Calculations on rhombohedral SrTiF6 (R-3) with r2SCAN yield an atomic volume of 19.0 Å³/atom. With r2SCAN+rVV10, we obtain for monoclinic CmBO3 (P2_1/c) a ρ_calc of 9.03 g cm⁻³ and a cohesive energy of 6.96 eV atom⁻¹.